Formula & Space group & Case & Functional & Remark & net magnetic moment μ [Bohr magnetons per atom] \\
\hline
Ni5CoO8 & F-43m, no. 216 & (111) in-plane biaxial strain of +2%, no out-of-plane cell relaxation & HSE06 & doubtful & 0.07 \\
TmMn2Ge2 & I4/mmm & - & PBEsol & - & 1.08 \\
Ba6Ni5O15 & R32 & - & PBEsol & - & 0.08 \\
GaMn4C2As & P-6m2, no. 187 & FM state & PBEsol & - & 0.81 \\
AlPt6Cr & P4/mmm, no. 123 & - & r2SCAN & - & 0.37 \\
Cs2RbVOF5 & I4mm & - & PBEsol & - & 0.10 \\
double perovskite Mn2NdBaO6 & - & - & LDA+U+SOC & - & 0.96 \\
IrRbCsCl4Br2 & I-4m2, no. 119 & - & MS-PBEl & - & 0.11 \\
Sn2V & P6422, no. 181 & - & BEEF-vdW & - & 0.29 \\
RhCrAs & P-62m, no. 189 & up-up-down spin configuration & HSE06 & - & 0.43 \\
CoIr & Pm-3m, no. 221 & cell parameters taken from IrAl & revTPSS & - & 1.53 \\
Sc2ZrTiCo4 & P4/mmm & - & r2SCAN & doubtful & 0.28 \\